monoclinic YHf<sub>3</sub>N<sub>5</sub> in C2/m | r2SCAN | ΔH<sub>f</sub> -1.93 eV/atom